Calculated properties

SevenNet-l3i5 (machine-learned potential) gives orthorhombic Cs3KRb2O6 (Imm2) a frequency of the lowest Γ-point optical mode (negative values denote imaginary frequencies) of 33.74 1/cm.
r2SCAN+rVV10 gives monoclinic Sn3Cl8 (P2_1/c) a mean distance between the Cl site and its first-shell neighbors of 2.519 Å.